DFT results

Within DD-RSH-CAM, Co incorporated on the Pb sublattice (Co_Pb) in galena (lead sulphide) is found to have a distance from the Co atom to its nearest neighbour, S (charge 0) of 2.45 Å and a displacement of the Co atom from the lattice site (charge 0) of 0.52 Å.